Ag2HgGeSe2S2 (space group C2, monoclinic)
functional: r2SCAN+rVV10
elastic constant (C46): 0.1 GPa

TaSb3O8 (space group Pc, monoclinic)
functional: r2SCAN
elastic constant (C44): 56.7 GPa
elastic constant (C55): 48.9 GPa
elastic constant (C66): 111 GPa
elastic constant (C15): 0.5 GPa
elastic constant (C25): 2.7 GPa
elastic constant (C35): 1.1 GPa

KFeSe2 (space group C2/c, monoclinic)
functional: r2SCAN+rVV10
elastic constant (C46): -3.4 GPa

PbAl2S4 (space group Cccm, orthorhombic)
functional: r2SCAN
elastic constant (C11): 127 GPa
elastic constant (C12): 20.4 GPa
elastic constant (C13): 23.2 GPa
elastic constant (C22): 54.6 GPa
elastic constant (C23): 21.9 GPa
elastic constant (C33): 68.4 GPa